Sr2ScAsO6 (Fm-3m); r2SCAN with spin–orbit coupling; spin-orbit split-off energy: 0.019 eV; hole-band spin splitting: 0.00 meV; valence-band linear Rashba/Dresselhaus spin-splitting coefficient: 0.00 eV Å; conduction-electron spin splitting: 0.00 meV; CB spin-splitting coefficient α: 0.00 eV Å
Li2Sc2ZrSe6 (#12); r2SCAN with spin–orbit coupling; spin-orbit split-off energy: 0.44 eV; hole-band spin splitting: 0.00 meV; valence-band linear Rashba/Dresselhaus spin-splitting coefficient: 0.00 eV Å; conduction-electron spin splitting: 0.00 meV; CB spin-splitting coefficient α: 0.00 eV Å
Mg4P6N12Te (#217); r2SCAN with spin–orbit coupling; spin-orbit split-off energy: 0.38 eV; hole-band spin splitting: 0.00 meV; conduction-electron spin splitting: 0.00 meV
Hf2Se3S (#164); r2SCAN with spin–orbit coupling; spin-orbit split-off energy: 0.47 eV; hole-band spin splitting: 0.00 meV; valence-band linear Rashba/Dresselhaus spin-splitting coefficient: 0.00 eV Å; conduction-electron spin splitting: 0.00 meV; CB spin-splitting coefficient α: 0.00 eV Å
gallium antimonide (GaSb); r2SCAN with spin–orbit coupling; spin-orbit split-off energy: 0.70 eV; hole-band spin splitting: 0.00 meV; conduction-electron spin splitting: 0.00 meV
Cu2ZnSiTe2Se2 (#5); r2SCAN with spin–orbit coupling; spin-orbit split-off energy: 0.32 eV; hole-band spin splitting: 6 meV; valence-band linear Rashba/Dresselhaus spin-splitting coefficient: 0.36 eV Å; conduction-electron spin splitting: 6 meV; CB spin-splitting coefficient α: 0.40 eV Å
Ca2ZnAs2 (#72); r2SCAN with spin–orbit coupling; spin-orbit split-off energy: 0.27 eV; hole-band spin splitting: 0.00 meV; valence-band linear Rashba/Dresselhaus spin-splitting coefficient: 0.00 eV Å; conduction-electron spin splitting: 0.00 meV; CB spin-splitting coefficient α: 0.00 eV Å
Fr2NaCoH6 (P-3m1); r2SCAN with spin–orbit coupling; spin-orbit split-off energy: 0.065 eV; hole-band spin splitting: 0.00 meV; valence-band linear Rashba/Dresselhaus spin-splitting coefficient: 0.00 eV Å; conduction-electron spin splitting: 0.00 meV; CB spin-splitting coefficient α: 0.00 eV Å
NaYZnSe3 (#11); r2SCAN with spin–orbit coupling; spin-orbit split-off energy: 0.39 eV; hole-band spin splitting: 0.00 meV; valence-band linear Rashba/Dresselhaus spin-splitting coefficient: 0.00 eV Å; conduction-electron spin splitting: 0.00 meV; CB spin-splitting coefficient α: 0.00 eV Å
Ag3AsS4 (P-43n); r2SCAN with spin–orbit coupling; spin-orbit split-off energy: 0.003 eV; hole-band spin splitting: 0.00 meV; conduction-electron spin splitting: 0.00 meV
Mg4GeSi (P4/mmm); r2SCAN with spin–orbit coupling; spin-orbit split-off energy: 0.11 eV; hole-band spin splitting: 0.00 meV; valence-band linear Rashba/Dresselhaus spin-splitting coefficient: 0.00 eV Å; conduction-electron spin splitting: 0.00 meV; CB spin-splitting coefficient α: 0.00 eV Å
SrCaMgAsP (Cmc21); r2SCAN with spin–orbit coupling; spin-orbit split-off energy: 0.16 eV; hole-band spin splitting: 11 meV; valence-band linear Rashba/Dresselhaus spin-splitting coefficient: 0.16 eV Å; conduction-electron spin splitting: 0.00 meV
CdZn3Se4 (#38); r2SCAN with spin–orbit coupling; spin-orbit split-off energy: 0.36 eV; hole-band spin splitting: 0.00 meV; valence-band linear Rashba/Dresselhaus spin-splitting coefficient: 0.10 eV Å; conduction-electron spin splitting: 0.00 meV
Sr2ZnSb2 (#36); r2SCAN with spin–orbit coupling; spin-orbit split-off energy: 0.55 eV; hole-band spin splitting: 14 meV; valence-band linear Rashba/Dresselhaus spin-splitting coefficient: 0.45 eV Å; conduction-electron spin splitting: 0.00 meV; CB spin-splitting coefficient α: 0.25 eV Å
Ga27As26N (P1); r2SCAN with spin–orbit coupling; spin-orbit split-off energy: 0.31 eV; hole-band spin splitting: 0.00 meV; conduction-electron spin splitting: 0.00 meV
CuAu-ordered Ga2AsP; r2SCAN with spin–orbit coupling; spin-orbit split-off energy: 0.21 eV; hole-band spin splitting: 0.00 meV; conduction-electron spin splitting: 0.00 meV
wurtzite beryllium telluride; r2SCAN with spin–orbit coupling; spin-orbit split-off energy: 0.94 eV; hole-band spin splitting: 0.00 meV; conduction-electron spin splitting: 0.00 meV; CB spin-splitting coefficient α: 0.17 eV Å
HfRhBi (F-43m); r2SCAN with spin–orbit coupling; spin-orbit split-off energy: 0.21 eV; hole-band spin splitting: 10 meV; conduction-electron spin splitting: 0.00 meV
Ca3BiI3 (Pm-3m); r2SCAN with spin–orbit coupling; spin-orbit split-off energy: 1.64 eV; hole-band spin splitting: 0.00 meV; valence-band linear Rashba/Dresselhaus spin-splitting coefficient: 0.00 eV Å; conduction-electron spin splitting: 0.00 meV; CB spin-splitting coefficient α: 0.00 eV Å
AgGaTeSe (#9); r2SCAN with spin–orbit coupling; spin-orbit split-off energy: 0.46 eV; hole-band spin splitting: 19 meV; valence-band linear Rashba/Dresselhaus spin-splitting coefficient: 0.63 eV Å; conduction-electron spin splitting: 6 meV; CB spin-splitting coefficient α: 0.55 eV Å
mercuric sulfide (HgS) (#223); r2SCAN with spin–orbit coupling; spin-orbit split-off energy: 0.027 eV; hole-band spin splitting: 0.00 meV; valence-band linear Rashba/Dresselhaus spin-splitting coefficient: 0.00 eV Å; conduction-electron spin splitting: 0.00 meV; CB spin-splitting coefficient α: 0.00 eV Å
BaBe2As2 (#139); r2SCAN with spin–orbit coupling; spin-orbit split-off energy: 0.37 eV; hole-band spin splitting: 0.00 meV; valence-band linear Rashba/Dresselhaus spin-splitting coefficient: 0.00 eV Å; conduction-electron spin splitting: 0.00 meV; CB spin-splitting coefficient α: 0.00 eV Å
sulvanite copper niobium sulfide (#215); r2SCAN with spin–orbit coupling; spin-orbit split-off energy: 0.053 eV; hole-band spin splitting: 0.00 meV; conduction-electron spin splitting: 1 meV; CB spin-splitting coefficient α: 0.06 eV Å
Ag3Ga2AlSe6 (I-4); r2SCAN with spin–orbit coupling; spin-orbit split-off energy: 0.21 eV; hole-band spin splitting: 34 meV; valence-band linear Rashba/Dresselhaus spin-splitting coefficient: 0.38 eV Å; conduction-electron spin splitting: 0.00 meV; CB spin-splitting coefficient α: 0.06 eV Å